[RPBE//rev-vdW-DF2] the reaction TaCp(CO)* → Ta(CO)* + (Cp)* on Al-terminated Al3Ta(110) (remark: this method puts whole depositions too far uphill): surface reaction energy ΔE, each adsorbate in its own cell = 1.84 eV
[optB88-vdW//rev-vdW-DF2] Ta(NH₃)F₄* → Ta(NH₂)(HF)F₃* on the N-terminated ε-TaN(101̄1) surface (remark: this method puts whole depositions too far uphill): surface reaction energy ΔE, each adsorbate in its own cell = 0.94 eV